First-principles data

Compound	Symmetry	Method	Fröhlich scattering fraction for electrons in the impurity-free crystal at 300 K [%]	AMSET peak σS² along the most favourable axis divided by σS² along the least favourable axis at equal n-type doping and 300 K	Peak n-type thermoelectric power factor S²σ at 300 K along the most favorable axis, from AMSET [μW/(cm K²)]	n-type electrical conductivity from AMSET at a carrier density of 10¹⁹ cm⁻³ and T = 300 K [S/cm]	AMSET carrier mobility at an n-type doping level of 10¹⁹ cm⁻³ and T = 300 K [cm²/Vs]
rhombohedral ordered ZnSe0.75S0.25	R3m, No. 160	AMSET without the carriers' screening of phonons (r2SCAN's bands fitted to HSE06's, with spin-orbit coupling)	97	1.0	2.8	275	171
chalcopyrite BeSnAs2	-	AMSET without the carriers' screening of phonons (r2SCAN's bands fitted to HSE06's, with spin-orbit coupling)	96	9.6	29.7	293	183